K5TlF8 in I-4, tetragonal
functional: DFT-r2SCAN
Tl–F nearest-neighbor distance: 2.26 Å
K–F nearest-neighbor distance: 2.57 Å

Ni3Rh2Se8 in C2/m, monoclinic
functional: DFT-r2SCAN
Ni–Se nearest-neighbor distance: 2.38 Å
Rh–Se nearest-neighbor distance: 2.39 Å

La3Ag2Ga4 in C2/m, monoclinic
functional: DFT-r2SCAN
first-neighbor distance r(Ga–Ga): 2.64 Å
Ag–Ga nearest-neighbor distance: 2.70 Å
La–Ga nearest-neighbor distance: 3.12 Å

ZrCrB4 in Cmmm, orthorhombic
functional: DFT-r2SCAN
first-neighbor distance r(B–B): 1.72 Å
Cr–B nearest-neighbor distance: 2.22 Å
Zr–B nearest-neighbor distance: 2.52 Å

LaZnBi2 in P4/nmm, tetragonal
functional: r2SCAN+rVV10
Zn–Bi nearest-neighbor distance: 2.87 Å
first-neighbor distance r(Bi–Bi): 3.34 Å
La–Zn nearest-neighbor distance: 3.42 Å

SmScGe2O7 in C2, monoclinic
functional: DFT-r2SCAN
Ge–O nearest-neighbor distance: 1.74 Å
Sc–O nearest-neighbor distance: 2.07 Å
Sm–O nearest-neighbor distance: 2.28 Å

Cs3Ag3Bi2 in R-3m
functional: r2SCAN+rVV10
Ag–Bi nearest-neighbor distance: 2.78 Å
Cs–Bi nearest-neighbor distance: 3.80 Å

Y4BiAs2 in Cmcm, orthorhombic
functional: r2SCAN+rVV10
Y–As nearest-neighbor distance: 2.79 Å
Y–Bi nearest-neighbor distance: 3.11 Å

CoNi2Be3 in Cmmm, orthorhombic
functional: DFT-r2SCAN
Co–Be nearest-neighbor distance: 2.20 Å
Ni–Be nearest-neighbor distance: 2.22 Å

Sr4Hf3TiO12 in P-1, triclinic
functional: DFT-r2SCAN
Ti–O nearest-neighbor distance: 1.98 Å
Hf–O nearest-neighbor distance: 2.05 Å
Sr–O nearest-neighbor distance: 2.52 Å

NaRaH3 in Pm-3m, cubic
functional: DFT-r2SCAN
Na–H nearest-neighbor distance: 2.17 Å
Ra–H nearest-neighbor distance: 3.07 Å

RbLaMgTe3 in Cmcm, orthorhombic
functional: r2SCAN+rVV10
Mg–Te nearest-neighbor distance: 2.76 Å
La–Te nearest-neighbor distance: 3.23 Å
Rb–Te nearest-neighbor distance: 3.68 Å

Cs3LaSb2O6 in P-3m1, trigonal
functional: DFT-r2SCAN
Sb–O nearest-neighbor distance: 1.94 Å
La–O nearest-neighbor distance: 2.43 Å
Cs–O nearest-neighbor distance: 3.21 Å

Ba6AsTe2At3 in C2/m, monoclinic
functional: r2SCAN+rVV10
Ba–As nearest-neighbor distance: 3.23 Å
Ba–Te nearest-neighbor distance: 3.42 Å
Ba–At nearest-neighbor distance: 3.63 Å

Na4Ra3Sb4 in Immm, orthorhombic
functional: r2SCAN+rVV10
first-neighbor distance r(Sb–Sb): 2.88 Å
Na–Sb nearest-neighbor distance: 3.16 Å
Ra–Sb nearest-neighbor distance: 3.67 Å
Na–Ra nearest-neighbor distance: 3.70 Å

Zn6GaAl12 in R-3, rhombohedral
functional: DFT-r2SCAN
Zn–Al nearest-neighbor distance: 2.77 Å
first-neighbor distance r(Al–Al): 2.79 Å
Ga–Al nearest-neighbor distance: 2.81 Å

Yb3Rh4Ge13 in Pm-3n, cubic
functional: DFT-r2SCAN
Rh–Ge nearest-neighbor distance: 2.48 Å
first-neighbor distance r(Ge–Ge): 2.60 Å
Yb–Ge nearest-neighbor distance: 3.13 Å

RbNa2AcI6 in R3
functional: r2SCAN+rVV10
Na–I nearest-neighbor distance: 3.15 Å
Ac–I nearest-neighbor distance: 3.28 Å
Rb–I nearest-neighbor distance: 3.54 Å

Np3Se4 in I-43d, cubic
functional: DFT-r2SCAN
Np–Se nearest-neighbor distance: 2.99 Å

AgPH2Se2 in C2/m
functional: r2SCAN+rVV10
P–H nearest-neighbor distance: 1.41 Å
P–Se nearest-neighbor distance: 2.18 Å
Ag–Se nearest-neighbor distance: 2.69 Å

K6TaAs4 in P63mc, hexagonal
functional: r2SCAN+rVV10
Ta–As nearest-neighbor distance: 2.46 Å
K–As nearest-neighbor distance: 3.32 Å

HoRhSn in P-62m, hexagonal
functional: DFT-r2SCAN
Rh–Sn nearest-neighbor distance: 2.74 Å
Ho–Rh nearest-neighbor distance: 2.96 Å

PrIr2B2 in Fddd, orthorhombic
functional: DFT-r2SCAN
Ir–B nearest-neighbor distance: 2.09 Å
Pr–B nearest-neighbor distance: 3.03 Å

BaCa2LaIn4 in R-3m, rhombohedral
functional: DFT-r2SCAN
La–In nearest-neighbor distance: 3.31 Å
Ca–In nearest-neighbor distance: 3.39 Å
Ba–In nearest-neighbor distance: 3.50 Å